{"formula": "reaction MoCp(CO)2(NO)(g) → Mo(s) + 1/2 C2H4(g) + C2H2(g) + HCN(g) + 3 CO(g)", "xc": "optB88-vdW//rev-vdW-DF2", "remark": "this method missed its lab check, putting depositions too far uphill", "reaction energy (electronic) [eV]": 5.16, "Gibbs free energy of reaction at 200 °C and 1 bar partial pressure of each gas [eV]": 1.45, "Gibbs free energy of reaction at 300 °C and 1 bar partial pressure of each gas [eV]": 0.75, "Gibbs free energy of reaction at 400 °C and 1 bar partial pressure of each gas [eV]": 0.06}